{"compound": "the transition state of the gas-phase protolysis TiCl3F + HF → TiCl2F2 + HCl", "system": "singlet path", "method": "ωB97X-D3(BJ)", "incipient H–Cl bond distance [Å]": 1.52, "Mayer bond order of the incipient H···Cl bond": 0.51}